{"formula": "Cu(Me-amd) adsorbed on Cu(111)", "case": "Me-amd: N,N'-dimethylacetamidinate", "xc": "rev-vdW-DF2", "shortest Cu(adsorbate)–Cu(surface) bond length [angstrom]": 2.33, "shortest N–Cu bond length between adsorbate and surface [angstrom]": 2.01, "length of the Cu–N bond in the adsorbed state [angstrom]": 2.03, "maximum C–N bond distance in the adsorbate [angstrom]": 1.48, "C–C bond length in the adsorbate [angstrom]": 1.51}
{"formula": "Cu(acac)2 adsorbed on Al-terminated θ-CuAl2(001)", "case": "acac: acetylacetonate", "xc": "rev-vdW-DF2", "remark": "a bond is so stretched that an adsorbate may be little more than its pieces", "shortest Cu(adsorbate)–Cu(surface) bond length [angstrom]": 2.41, "shortest Cu–Al bond length between adsorbate and surface [angstrom]": 2.46, "shortest C–Al bond length between adsorbate and surface [angstrom]": 2.10, "shortest O–Al bond length between adsorbate and surface [angstrom]": 1.80, "longest carbon-carbon bond length in the adsorbate [angstrom]": 1.52, "maximum C–O bond distance in the adsorbate [angstrom]": 1.52}